Simulation summary

With PBEsol on HSE06 geometries, we obtain for Sn on Si's site next to interstitial O in α-quartz SiO2 [P3221] (charge +1, spin 1/2, about C1 symmetry, nucleus: Si with 4 O at 1.58 to 1.74 Å, 2.32 Å from the atom with the most spin) (remark: the isotropic part lacks core polarization) an isotropic part of the ²⁹Si hyperfine tensor of 11.5 MHz and an axial component b of the ²⁹Si hyperfine tensor (A∥ = a + 2b) of -0.73 MHz.
With HSE06 hybrid DFT, we obtain for Si on C's site next to interstitial H in 4H-SiC [P63mc] (4H polytype, charge 0, spin 1/2, on the hexagonal site of C, about Cs symmetry, nucleus: Si with 1 H at 1.66 Å and 4 Si at 2.15 to 2.19 Å, part of the defect, 1.66 Å from the atom with the most spin) (remark: this charge is never the stable one; the isotropic part lacks core polarization) an isotropic part of the ²⁹Si hyperfine tensor of -31.7 MHz and an axial component b of the ²⁹Si hyperfine tensor (A∥ = a + 2b) of -11.0 MHz.
Calculations on Hfᵢ in diamond cubic elemental silicon [No. 227] (charge +2, spin 1, about C3v symmetry, nucleus: Si with 4 Si at 2.33 to 2.52 Å and 1 Hf at 2.52 Å, 2.52 Å from the atom with the most spin, mean of 3 alike) with HSE06 hybrid DFT (remark: the ground state is unsure; the isotropic part lacks core polarization) yield an isotropic part of the ²⁹Si hyperfine tensor of -8.99 MHz and an axial component b of the ²⁹Si hyperfine tensor (A∥ = a + 2b) of -1.32 MHz.
With r2SCAN on HSE06 geometries, we obtain for Ti_Si in sinoite (disilicon dinitride oxide) (charge -1, spin 1/2, about C1 symmetry, nucleus: Si with 1 O at 1.63 Å and 3 N at 1.67 to 1.74 Å, 3.23 Å from the atom with the most spin) (remark: the isotropic part lacks core polarization) an isotropic part of the ²⁹Si hyperfine tensor of -39.9 MHz and an axial component b of the ²⁹Si hyperfine tensor (A∥ = a + 2b) of -1.61 MHz.
With r2SCAN on HSE06 geometries, we obtain for Hf on Si's site in β-Si3N4 [P63/m] (charge -1, spin 1/2, about Cs symmetry, nucleus: Si with 4 N at 1.67 to 1.74 Å, 3.24 Å from the atom with the most spin) (remark: the isotropic part lacks core polarization) an isotropic part of the ²⁹Si hyperfine tensor of -13.5 MHz and an axial component b of the ²⁹Si hyperfine tensor (A∥ = a + 2b) of -1.01 MHz.
Calculations on V_Si in zinc blende SiGe (an ordered alloy, charge +1, spin 1/2, about C3v symmetry, nucleus: Si with 4 Ge at 2.40 to 2.41 Å, 9.82 Å from the atom with the most spin, mean of 3 alike) with r2SCAN on HSE06 geometries (remark: sensitive to the k-mesh; rough, as it's sensitive to the k-mesh; the isotropic part lacks core polarization) yield an isotropic part of the ²⁹Si hyperfine tensor of -3.26 MHz and an axial component b of the ²⁹Si hyperfine tensor (A∥ = a + 2b) of -0.92 MHz.